Simulation summary

| Compound | Space group | Theory | Remark | Highest phonon wavenumber at q = 0 (without LO–TO splitting) [cm^-1] |
|---|---|---|---|---|
| Sr5CaO6 | C2/m | rigid-ion Morse (force field) | without LO-TO splitting | 479 |